bare (0001)-oriented ruthenium surface, surface Ru atom (bonded to 9 Ru, and to F of the adsorbate; level with the adsorbate-free surface's top heavy atom; one of 7 alike) beside the adsorbed product of the step WF6 → WF5* + F*, adsorbate coverage of 0.99 per nm²; RPBE ΔSCF on r²SCAN+rVV10 geometries (remark: its lab check passed, but had no case like this; the product may have lower forms); binding energy Eb of the ruthenium 3d5/2 level with respect to the Fermi energy after calibration to one experimental line 279.76 eV; Ru 3d5/2 binding energy shift relative to the substrate peak -0.23 eV
B-O bond-breaking reaction in wet etching of borosilicate glass (modeled as a B(OH)₂-OSi(OH)₃ cluster) by aqueous H₂SO₄, 3 extra explicit H2O, [preassociated etchant] = 1 M, associative alternative to the lowest-energy path found; PBE0-D3(BJ)/SMD//B3LYP-D4 (remark: this method missed its lab check); Gibbs energy of activation at 25 °C taken as the largest increase from the reactants or any preceding minimum 63.1 kJ mol⁻¹
α-AlF₃(011̄2) decorated with a single added AlF₃ unit, reaction Al* + NMe3(g) → Al(NMe3)* at the added Al atom (originally bonded to 5 F), cell area 1.92 nm²; RPBE//r²SCAN+rVV10 (remark: not checked against measurements; a state may be metastable); energy change on ligand uptake -0.79 eV
fully OH-covered 4H-SiC(0001) with one OH on each top Si site, supercell area of 0.98 nm²; r²SCAN+rVV10 (remark: on the hexagonally stacked one of this polytype's two terraces); top of the occupied states of the slab on the absolute (vacuum) energy scale -5.78 eV; slab CBM position on the absolute (vacuum) energy scale -3.00 eV
inward diffusion of N at the Ni/Si-terminated NiSi(111) surface, axes b < a < c, the most weakly bound atom of an adsorbed layer of 10.4 N atoms/nm² (8 per cell), with the others left on the surface, from its most stable site up to 2.15 Å deep to that 2.15 to 4.3 Å deep; r²SCAN+rVV10 + harmonic transition-state theory on rescaled rev-vdW-DF2 geometries and vibrations (remark: not checked against measurements; a whole plane shifted sideways, so it may depend on the slab's size; metastable, as a structure with a displaced host atom lies lower); decadic logarithm of the 200 °C rate coefficient in s⁻¹ -8.5; decadic logarithm of the 300 °C rate coefficient in s⁻¹ -4.7; decadic logarithm of the 400 °C rate coefficient in s⁻¹ -2.1
interstitial H near the interface of SiO2 on Si(001) (model 2), 0.1 Å into the Si from interface 2, bonded to 2 Si at charge +1, bonded to 1 Si at charge -1; HISS (remark: one site in one model; the same calculation in HSE06 missed its lab check); effective correlation energy U_eff at charge state 0 0.78 eV
single interstitial Ru atom in a-Al₂SiO₅, charge state +3, EF at midgap, averaged over the lowest-energy site of each cell; r2SCAN (remark: not checked against measurements; a learned potential made the glass); formation energy with μ_Ru = E(bulk Ru) 5.98 eV; solution energy relative to an isolated Ru atom -0.29 eV
dried amorphous SiO₂ surface with strained, exposed Si and a free OH density of 1.4 nm⁻², O atom (in CH3O; bonded to C, and to Si of the surface) of reacted SiPh(OMe)3 (split into C8H11O2Si (on O) and CH3O (on Si)), adsorbate coverage of 0.69 per nm²; HSE06 ΔSCF on r²SCAN+rVV10 geometries (remark: not checked against measurements; one small patch, and a learned potential made the glass; the surface is metastable, as it has a lower form; other products may be lower); core-level O 1s binding-energy shift (relative to O bonded to C and Si in gaseous SiPh(OMe)3) -0.32 eV
amorphous In-Ga-Zn oxide (In:Ga:Zn = 3:2:1), H on metal at an O vacancy holding one H (charge -1; with two electrons trapped on metals); r2SCAN (remark: such values missed their lab check, which had only other elements; a learned potential made the glass; most sites may ionize in a larger cell; some sites include a lasting rearrangement of the glass; most sites are probably less stable than at charge +1); mean abs(C_Q) for ²H over 6 sites 0.059 MHz; magnitude of the ²H NQCC C_Q, lowest of 6 sites 0.023 MHz; largest ²H NMR quadrupolar coupling magnitude C_Q in a set of 6 sites 0.086 MHz; SD (1σ) of abs(C_Q) for ²H over 6 sites 0.021 MHz
initially bare Al(100), after adsorbing 12.6 O per nm², 1.27 nm² cell; r²SCAN+rVV10 (remark: a rebuilt layer, which a real surface needn't reach; from a provisional projection); mean ICOHP of the intact Al–Al back bonds before modification, for surface Al bonded to 2 O of the added atoms -1.82 eV; mean ICOHP of remaining aluminum–aluminum back bonds after the modification at surface Al attached to 2 added O -1.41 eV
amorphous gallium-zinc oxide (1:1 Ga:Zn), O atom (neighbours Ga at 1.83 Å (which has 4 O), Zn at 1.88 Å (3 O), Zn at 2.02 Å (4 O); 2.81 Å from the defect) at an O vacancy (charge +1; the missing O was bonded to 2 Ga and 1 Zn; nearest metals Zn at 1.5 Å, Ga at 1.8 Å, Ga at 3.0 Å, Ga at 3.1 Å and Ga at 3.3 Å); r2SCAN (remark: not checked against measurements; a learned potential made the glass; this form is never the stable one in HSE06); contact hyperfine parameter for O-17 -87.0 MHz; smallest-magnitude ¹⁷O A-tensor principal component -69.0 MHz; principal value of A(¹⁷O) with the second-largest magnitude -69.0 MHz; largest-magnitude ¹⁷O A-tensor principal component -124 MHz
β-Si₃N₄(0001) with mixed NH₂ (6.0 per nm²) and NH (6.0 per nm²) termination, reaction N-SiCl3* + N2H4 → N-SiCl2(NHNH2)* + HCl (co-reactant's ligand exchange; following N-H* + SiCl4 → N-SiCl3* + HCl; the grafted Si is bonded to one NH of the surface), surface supercell of 1.50 nm²; transition-state theory on r²SCAN+rVV10 (remark: this method missed its lab check on barriers; the products lie above the transition state); log₁₀ of the rate of crossing the barrier from the gas, per free site, in s⁻¹, at p = 1 Torr and T = 100 °C -0.6; log₁₀ of the rate of crossing the barrier from the gas, per free site, in s⁻¹, at p = 1 Torr and T = 200 °C -0.3; log₁₀ of the rate of crossing the barrier from the gas, per free site, in s⁻¹, at p = 1 Torr and T = 300 °C -0.1; log₁₀ of the rate of crossing the barrier from the gas, per free site, in s⁻¹, at p = 1 Torr and T = 400 °C 0.1; log10 of the surface reaction rate constant in s⁻¹, starting from the adsorbed state, at 100 °C 4.3; log10 of the surface reaction rate constant in s⁻¹, starting from the adsorbed state, at 200 °C 6.2
wurtzite GaN with Zn on 8.33% of the cation sites and Nb on 4.17% of the cation sites, stress-free, one quasi-random Ga42Zn4Nb2N48 cell, uniform polarization reversal through the layered hexagonal structure; r2SCAN (remark: not checked against measurements); activation barrier for ferroelectric switching 418.8 meV per formula unit; energy difference between the reversed and initial states at fixed dopant positions 2.6 meV per formula unit; Ps along c (ΔP/2) 131.5 μC cm⁻²
a-InGaZnO₄ obtained at a quenching rate of 270 K ps⁻¹, Zn atom (bonded to 5 O; to 4 O without the defect; 3.70 Å from the defect) at an O vacancy (charge +2; the missing O was bonded to 1 In, 1 Ga and 2 Zn; nearest metals Zn at 1.6 Å, In at 2.3 Å, Zn at 2.3 Å, Ga at 2.7 Å and In at 3.4 Å); r2SCAN (remark: such values missed their lab check; a learned potential made the glass); QCC C_Q for Zn-67 -33.7 MHz; electric field gradient asymmetry parameter 0.75
aqueous [Zn(H2P2O7)(H2O)4], octahedral, singlet, ligand bound by 2 phosphoryl O, protonated at phosphoryl O ×2; ligand, in any protonation state: pyrophosphate; ωB97M-V/SMD//B3LYP-D4 with no outer waters; q_IAO(Zn) 1.57 e; H₂P₂O₇ ligand group charge from intrinsic atomic orbital analysis -1.77 e; mean IAO charge of the aqua ligands 0.05 e; IAO charge on the most positive H 0.443 e
molybdenum (Mo) (Im3̄m), exchange of a solute Sn atom with a neighboring Mo vacancy, d = 2.73 Å, Δ(x, y, z) = (0.5, 0.5, 0.5) in fractional coordinates; r2SCAN (remark: not checked against measurements); activation barrier for the jump 0.60 eV